Computed values

1. 4H-SiC(0001), with one H on each top Si atom, recoil ejection of H from the surface, kick along the outward normal to the H atom, which has 1 H-Si bond to the surface and is outermost, 0.98 nm² cell at 0 K, one trajectory after a recoil of 4.075 eV: r²SCAN molecular dynamics restoring force on H at 2.04 fs 3.09 eV/Å, restoring force on H at 4.68 fs 2.50 eV/Å, restoring force on H at 8.7 fs 0.87 eV/Å, restoring force on H at 13.47 fs 0.43 eV/Å
2. initially bare Ge(100), with buckled dimers (p(2×2)), then modified (added HF: 3.1 per nm²), recoil ejection of H from the surface, kick along the outward normal to the H atom, which has 1 H-Ge bond to the surface and lies 0.12 Å below the highest atom, 1.28 nm² cell at 0 K, one trajectory after a recoil of 3.308 eV: r²SCAN molecular dynamics restoring force on H at 2.27 fs 2.78 eV/Å, restoring force on H at 5.34 fs 1.68 eV/Å, restoring force on H at 9.99 fs 0.67 eV/Å, restoring force on H at 16.6 fs 0.24 eV/Å